1. β-Ga2O3, (F_O + Vac_O) complex, charge +1, on the O site with 3 Ga at 1.84 to 1.94 Å, atom: Ga with 2 O at 1.87 to 1.89 Å, 1 F at 2.05 Å and 1 Ga at 2.49 Å, 1.5 Å from the defect: r²SCAN ΔSCF (remark: such values missed their lab check, which had only other elements) gallium 2p core-electron binding energy minus its value at the same site in the defect-free lattice 0.49 eV, Ga 2p core-level binding energy shift relative to the average over Ga sites in the perfect crystal 0.53 eV, initial-state Ga 2p binding-energy shift with respect to the corresponding site in the pristine crystal 0.89 eV, screening contribution to the Ga 2p binding-energy shift with respect to the corresponding site in the pristine crystal -0.40 eV
2. GaInO4Zn (No. 10), O_i, Ga and Zn ordered in rows, charge -2, atom: Ga with 5 O at 1.87 to 1.98 Å, 1.9 Å from the defect: r²SCAN ΔSCF (remark: such values missed their lab check, which had only other elements) Ga 2p core-level shift (CLS) referenced to the ideal bulk crystal -1.07 eV, initial-state contribution to the Ga 2p core-level shift relative to the perfect crystal -1.03 eV, core-hole screening component of the gallium 2p XPS chemical shift vs. the defect-free crystal -0.04 eV
3. wurtzite GaN (P63mc), interstitial Pt, charge +2, atom: Ga with 3 N at 1.86 to 2.08 Å and 1 Pt at 2.32 Å, 2.3 Å from the defect: r²SCAN ΔSCF (remark: such values missed their lab check, which had only other elements) Ga 2p core-level shift (CLS) referenced to the ideal bulk crystal 1.39 eV, initial-state contribution to the Ga 2p core-level shift relative to the perfect crystal 1.68 eV, core-hole screening component of the gallium 2p XPS chemical shift vs. the defect-free crystal -0.29 eV
4. amorphous indium gallium zinc oxide with an atomic ratio of In:Ga:Zn = 1:3:6, Ga atom (with a share of the trapped electrons; neighbours O at 1.89, 1.92 and 1.97 Å; nearest metal Ga at 2.41 Å; 1.69 Å from the defect) at an O vacancy holding one H (charge -1; as H on metal; the missing O was bonded to 1 In, 2 Ga and 1 Zn; nearest metals Ga at 1.7 Å, Ga at 1.7 Å, Zn at 1.9 Å, In at 2.6 Å and Ga at 3.2 Å): LAK ΔSCF on r²SCAN geometries (remark: not checked against measurements; a learned potential made the glass; metals trap two of the electrons, and in HSE06 such forms are almost never as stable as charge +1; without the cell's charged background, about 0.2 eV higher per unit of positive charge) Ga 2p core-level binding energy shift relative to the Ga average in the defect-free film -0.22 eV